Calculations on K2NaSb (space group P6/mmm) with PBE yield a density of 1.80 g/cm³ and a cohesive energy of 1.74 eV/atom. Calculations on Ni₂Hf₃Sc (space group Fmm2) with PBE yield a bulk modulus of 116 GPa. Calculations on CaSr₂TeO₆ (space group P2₁/c) (gap: HSE06) with the Bethe-Salpeter equation (on r²SCAN's bands) yield a binding energy of the lowest singlet exciton by the Bethe-Salpeter equation of 1.165 eV, a height of the first bright exciton above the lowest singlet of 868 meV, a total oscillator strength of the first bright exciton of 0.31 per nm³, a best-polarised oscillator strength of the first bright exciton of 0.9 per nm³ and a height of the lowest singlet exciton above the lowest triplet of 270.7 meV. Calculations on RuAuBaO₅ (space group Imma) with r2SCAN yield a largest atomic moment of 1.47 μB, a magnetisation of 0.00 T and a lead of parallel spins over the best other order of -29 meV per magnetic atom. Calculations on TlAgHgO2 (space group C2/c) with r²SCAN+rVV10 yield a volume of 18.7 Å³ per atom. With r²SCAN+rVV10, we obtain for Hg₁₅Mn₂S₃ (space group C2/m) an energy of formation of -0.22 eV per atom. With r²SCAN+rVV10, we obtain for VMn₂LiO₆ (space group R3) a largest atomic moment of 2.81 μB, a magnetisation of 1.01 T and a lead of parallel spins over the best other order of 17 meV per magnetic atom. With PBE, we obtain for Au₃Mn (space group I4/mmm) a volume of 17.2 Å³ per atom. With r²SCAN+U, we obtain for CaCoF6 (space group R-3) a density of 3.38 g/cm³ and an energy above competing phases of -31 meV/atom. With r²SCAN+U, we obtain for MgMn(CO3)2 (space group R32) a volume of 9.8 Å³ per atom. With r²SCAN+U+rVV10, we obtain for MnOHCl (space group P6₃mc) a net moment of 0.00 μB per atom. With PBE, we obtain for SiBCP (space group R3m) a density of 3.05 g/cm³ and a cohesive energy of 5.73 eV/atom.